Simulation summary

DFT (LDA) run on orthorhombic ordered K1.5Rb0.5PdH2 [No. 38] (remark: doubtful: it includes the strain energy of another functional's geometry) finished: energy of mixing from Rb2PdH2 and K2PdH2 in the I4/mmm structure = 4.437 meV/atom